With r2SCAN-D4/SMD//B3LYP-D4, we obtain for the aqueous cleavage of the Si-N bond of SiF3-NHBH2 (a cluster model of SiBN) by HF2⁻ (3 further explicit waters, etchant at 1 mol/L, associative path) (remark: this method missed its lab check; ωB97M-V's Si-N barriers are far below those from measured etch rates) a Gibbs free energy barrier at 25 °C (largest rise from the reactants or any preceding minimum) of 48.5 kJ mol⁻¹ and a log10 of the per-bond transition state theory rate in s⁻¹ at 25 °C in 1 M etchant of 4.3.
Calculations on the hydrolysis of the Si–O bond of Si(CH<sub>3</sub>)(OH)<sub>2</sub>-OSiH<sub>3</sub> (a low-k organosilicate cluster model) in aqueous solution (associative mechanism, in pure water, 6 extra water molecules treated explicitly) with r2SCAN-D4/SMD//B3LYP-D4 (remark: this method missed its lab check) yield a Gibbs free energy barrier at 25 °C (largest rise from the reactants or any preceding minimum) of 85.6 kJ mol⁻¹ and a per-bond log10 TST rate (rate in s⁻¹) in water alone at T = 25 °C of -2.2.
With LC-ωPBE-D3(BJ)/SMD//B3LYP-D4, we obtain for the aqueous cleavage of the Si-H bond of SiH(CH3)2-H (a cluster model of hydrogen-rich SiC or SiCO) by F⁻ (1 M etchant, 3 more waters treated explicitly, associative channel) (remark: this method missed its lab check) a Gibbs free energy barrier at 25 °C (largest rise from the reactants or any preceding minimum) of 111.8 kJ mol⁻¹ and a log10 of the per-bond transition state theory rate in s⁻¹ at 25 °C in 1 M etchant of -6.8.
With ωB97M-V/SMD//B3LYP-D4, we obtain for the aqueous reaction in which H<sub>2</sub>O<sub>2</sub>, its O-O bond kept, cleaves the Ge-O bond of Ge(OH)F<sub>2</sub>-OSiH<sub>3</sub>, a model cluster of the oxide of SiGe (1 M etchant, 3 more waters treated explicitly, associative channel) (remark: this method missed its lab check; another of the molecules may react from a side branch more easily) a Gibbs energy of activation at 25 °C taken as the largest increase from the reactants or any preceding minimum on or off the reaction path of 33.7 kJ mol⁻¹, a log10 of the per-bond transition state theory rate in s⁻¹ at 25 °C in 1 M etchant of 6.9 and a base-10 logarithm of the second-order rate constant per bond in L/(mol·s) from the Eyring equation at 25 °C and infinite dilution of 7.2.